Simulation summary

Within HSE06 on a learned potential's paths, interstitial barium diffusion in trigonal BaRu₂O₆ (P-31m, no. 162) (ion charge: 2, path: the easiest) is found to have a migration barrier Em of 0.75 eV.
Interstitial oxygen diffusion in bcc Nb (Im-3m, no. 229) was studied in r2SCAN meta-GGA, where its migration barrier in all three dimensions equals 1.12 eV.
Interstitial arsenic diffusion in hexagonal La₂O₃ (+3 charge state) was studied in RPA+ on r2SCAN's orbitals (remark: The lowest form's or the saddle's largest moves, in the smaller cell and then in HSE06, add up to over 0.8 Å, so HSE06's value is less sure; this method missed its lab check), where its (0 0 1) in-plane migration barrier equals 2.46 eV.
Within r2SCAN meta-GGA, Ta migration by the interstitial mechanism in Sc2O3 (Ia-3) (bixbyite, charge +2, unpaired electrons: 3) (remark: If the spin changes on the way, to 1 unpaired electrons, the barrier in r2SCAN could be as low as 2.02 eV; If the spin changes on the way, to 1 unpaired electrons, the barrier in HSE06 could be as low as 2.12 eV) is found to have a migration barrier in all three dimensions of 2.18 eV.
Oxygen vacancy (v_O) diffusion in monoclinic CaAl₂O₄ (P2₁/m, no. 11) (ion charge: -2, path: the easiest) was studied in HSE06 on a learned potential's paths, where its migration barrier Em equals 1.06 eV.
Within RPA+ on r2SCAN's orbitals, interstitial hydrogen diffusion in zircon-type HfSiO₄ (+1 charge state) (remark: this method missed its lab check) is found to have a ΔEm ([0 0 1] direction) of 0.47 eV.
Vacancy-mediated manganese diffusion on the silver sublattice in fcc Ag (Fm-3m, no. 225) was studied in r2SCAN meta-GGA, where its migration barrier in all three dimensions equals 0.63 eV, its highest saddle-point energy for solute jumps equals 0.59 eV, its Ea for diffusion equals 1.47 eV, its energy required to form a vacancy equals 0.86 eV and its Eb (solute–vacancy, positive = attractive) equals 0.02 eV. As measured, Ag (phase not stated) has an activation energy of diffusion of 196 kJ/mol (for Mn, 883 to 1212 K, radiotracer).
Cl migration by the interstitial mechanism in SnO2 (P42/mnm) (rutile, charge -1) was studied in HSE06 hybrid DFT, where its barrier to migration in the [0 0 1] direction equals 0.16 eV.
Within r2SCAN meta-GGA, interstitial potassium diffusion in ordered zinc-blende In₀.₅Ga₀.₅As (P-4m2, no. 115) (+1 charge state) is found to have a migration barrier in all three dimensions of 1.04 eV and an upper bound to the energy barrier for 2D migration in the (0 0 1) plane of 1.07 eV.
In migration by the interstitial mechanism in SiC (4H, charge +1) was studied in RPA+ on HSE06's orbitals (remark: The program warned of gap_may_close; this method missed its lab check), where its (0 0 1) in-plane migration barrier equals 3.30 eV.
He migration by the interstitial mechanism in In2O3 (Ia-3) (bixbyite, charge 0) was studied in HSE06 hybrid DFT, where its migration barrier in all three dimensions equals 0.92 eV.
Te migration by the vacancy mechanism in GaAs (F-43m) (zinc-blende, on As's site, paired with a vacancy of As, charge +2) was studied in r2SCAN meta-GGA (remark: The guest and the vacancy have formal charges of one sign, so they may repel, and be kept together only by the definition; The lowest form's or the saddle's largest moves, in the smaller cell and then in HSE06, add up to over 0.8 Å, so HSE06's value is less sure), where its migration barrier in all three dimensions equals 2.77 eV.